Computed values

[HSE06] BaAu2Se2 (I41/amd), (110) face, top layer half a layer of Au, then BaSe2, from the bulk band edges: E_vac − E_CBM = 3.78 eV
[r²SCAN] La5Si3 (I4/mcm), (101) face, top layer La, then La and Si and, on the other side, top layer La, then Si and La: average surface energy = 0.92 J/m^2, mean direction-averaged surface stress (tensile positive) = 0.6 N/m
[r²SCAN] Bi2MgO4 (C2/m), (31-2) face, top layer Bi, then O: energy of occupied surface states above the valence band maximum = 0.10 eV, directionally averaged tensile surface stress = 0.2 N/m
[r2SCAN with HSE06 band edges] InAl2P3 (Cc), O on P's site, site 4a at 0.14 0.09 0.39, in the growth that favours it most (remark: further charges may be stable): defect formation energy ΔH_D,q (q = +1, E_F = E_V) = 1.23 eV, defect formation energy ΔH_D,q (q = 0, E_F = E_V) = 2.63 eV, defect formation energy ΔH_D,q (q = -1, E_F = E_V) = 3.87 eV, defect formation energy ΔH_D,q (q = -2, E_F = E_V) = 6.68 eV
[r²SCAN] RuO2 (P42/mnm), dilute W solute (remark: it replaces Ru): solution energy E_sol at solute saturation = 0.17 eV, relaxation volume ΔV_rel = 3.5 Å³ per solute atom
[HSE06] Ba5SrO6 (C2/m), (10-1) face, top layer Ba5SrO6, then Ba5SrO6, from the bulk band edges: E_vac − E_CBM = 0.53 eV
[r2SCAN+U] perovskite iron(II) titanate (Pnma), (100) face, top layer 2 O, then O, from the bulk band edges: ionization energy = 5.39 eV
[r²SCAN] FeCo0.733Si0.267 (Pm-3m), randomly mixed alloy: ΔE_f = -0.15 eV/atom
[r2SCAN+rVV10 with HSE06 band edges] β-InSe (P63/mmc), F on Se's site, in the growth that favours it most (remark: further charges may be stable): defect formation energy at mid-gap = 1.07 eV
[r²SCAN] Ni20AlB14 (Fm-3m), (110) face, top layer 2 B, then 5 Ni and, on the other side, top layer Ni6AlB6, then 2 B: average surface energy = 2.30 J/m^2, mean direction-averaged surface stress (tensile positive) = 2.0 N/m
[r2SCAN with HSE06 band edges] Li3SbO4 (P2/c), Ni on Li's site, site 2e at 0 0.65 0.25 (remark: further charges may be stable): emission FWHM at 300 K for electron capture in charge state +2 = 0.76 eV
[r2SCAN+U] Sn2MoO6 (P42/mnm), (001) face, top layer SnO2, then MoO2: local magnetic moment of the topmost Mo atoms = 0.00 μB
[HSE06] In2MoO4(TeO3)2 (P21/c), Te_Mo: E(2+/4+) - E_VBM = 1.18 eV, E_CBM - E(2+/4+) = 2.73 eV, E(0/2+) - E_VBM = 1.21 eV, E_CBM - E(0/2+) = 2.71 eV, E(2-/0) - E_VBM = 2.65 eV, E_CBM - E(2-/0) = 1.27 eV
[HSE06] γ-yttrium disilicate, Cl_O, at (0.29, 0.55, 0.14) on a 4e lattice site: E(-/+) - E_VBM = 5.25 eV, E_CBM - E(-/+) = 1.47 eV
[r²SCAN] TiFeIrIn (F-43m), (110) surface, ending in TiFeIrIn over TiFeIrIn: work function φ = 4.49 eV
[r²SCAN] ErNiB4 (Pbam), (211) surface, ending in ErNiB4 over ErNiB4: work function φ = 4.04 eV
[PBE0] h-BN (P63/mmc), Al on B's site next to C on B's site (remark: some electrons of Al_B–C_B(-2) may be the host's own; the host may rearrange around Al_B–C_B(-2)): E(2-/-) - E_VBM = 5.85 eV
[r2SCAN+rVV10] LaCeBr4 (P2/m), (10-1) face, top layer half a layer of Br, then half a layer of Ce, half a layer of Br and LaBr2: vertical relaxation of surface bromine (negative towards the centre of the slab) = 0.19 Å
[r2SCAN with HSE06 band edges] titanite-type CaGe2O5 (C2/c), Ca_Ge, at (0, 0, 0) on Wyckoff site 4a, growth optimized to form this defect: defect formation energy at mid-gap = 3.51 eV
[r2SCAN+U] Bi2Fe3.5Al0.5O9 (Pbam), randomly mixed alloy: heat of mixing = 3.8 meV/atom, interaction parameter of mixing Ω_mix = 0.131 eV per shared site, total spin moment per atom = 0.00 μ_B/atom, density ρ = 6.34 g/cm³, departure of the cell volume from Vegard's law (positive if larger) = 0.0 %
[r²SCAN] eta2-CuAl (C2/m), dilute Pt solute (remark: it replaces Cu): solution energy E_sol at solute saturation = 0.28 eV, relaxation volume ΔV_rel = 5.0 Å³ per solute atom
[r²SCAN] kagome Fe3Sn2 (R-3m), (01-12) face, top layer Sn, then 2 Fe: surface energy per unit area = 1.25 J/m^2
[HSE06] Bi0.429Sb3.571GeTe7 (P-3m1), randomly mixed alloy: computed bandgap energy = 0.60 eV
[r2SCAN with HSE06 band edges] In2AlN3 (Cmc21), N on In's site, in equilibrium with the phases into which the crystal would decompose: defect formation energy ΔH_D,q (q = +2, E_F = E_V) = 4.68 eV, defect formation energy ΔH_D,q (q = +1, E_F = E_V) = 5.81 eV, defect formation energy ΔH_D,q (q = 0, E_F = E_V) = 6.77 eV, defect formation energy ΔH_D,q (q = -1, E_F = E_V) = 9.07 eV
[r²SCAN] Zr0.75Y0.25B12 (Fm-3m), randomly mixed alloy: mean separation between nearest-neighbor zirconium and boron atoms = 2.75 Å, mean separation between nearest-neighbor yttrium and boron atoms = 2.77 Å
[r²SCAN] Li3SrMnN3 (R-3), (10-11) face, top layer Li, then N: surface energy per unit area = 1.11 J/m^2
[r2SCAN with HSE06 band edges] karrooite (magnesium dititanate), Al_Ti: number of unpaired electrons (q = +2) = 1, number of unpaired electrons (q = +1) = 0.00, number of unpaired electrons (q = -1) = 0.00
[HSE06] TiFeRuSi (F-43m), B_Si: E(-/0) - E_VBM = 0.00 eV, E_CBM - E(-/0) = 1.37 eV
[r2SCAN with HSE06 band edges] La3AgSiS7 (P63), V_Si (remark: further charges may be stable): emission FWHM at 300 K for electron capture in charge state +1 = 0.45 eV
[r²SCAN] La3CuSnS7 (P63), (11-20) face, top layer La, then La and 2 S, from the bulk band edges: E_vac − E_CBM = 1.84 eV
[r²SCAN] Y3Rh3Ga8 (Immm), (011) surface, ending in Ga over Rh and, on the other side, ending in Ga over Y: average surface energy = 1.38 J/m^2, mean direction-averaged surface stress (tensile positive) = 0.9 N/m
[HSE06] Sm2O2(CN2) (P-3m1), V_N (remark: further charges may be stable; 4f levels left out): E(0/+) - E_VBM = 4.20 eV, E_CBM - E(0/+) = 0.85 eV, E(-/0) - E_VBM = 4.67 eV, E_CBM - E(-/0) = 0.37 eV, E(2-/-) - E_VBM = 4.82 eV, E_CBM - E(2-/-) = 0.23 eV